Computed values

Formula & System & Method & Remark & Isotropic hyperfine parameter a for In-115 [MHz] & Principal value of A(¹¹⁵In) with the smallest magnitude [MHz] & Intermediate-magnitude principal value of the ¹¹⁵In hyperfine tensor [MHz] & Largest-magnitude eigenvalue of the In-115 hyperfine matrix [MHz] \\
\hline
low-density a-InGaZnO$_4$ (ρ = 5.53 g/cm³) & In atom (neighbours O at 2.08, 2.11, 2.17, 2.17, 2.29 and 2.59 Å; nearest metal In at 3.18 Å; 5.01 Å from the defect) at an O vacancy (charge +1; the missing O was bonded to 4 In; nearest metals In at 2.2 Å, In at 2.3 Å, In at 2.5 Å, In at 2.5 Å and Ga at 3.5 Å) & r2SCAN & not checked against measurements; a learned potential made the glass; this method's Ga and In couplings were 30 to 70% too small in two measured radicals; the isotropic part lacks core polarization; this form is never the stable one in HSE06 & 102 & 99.0 & 100 & 108 \\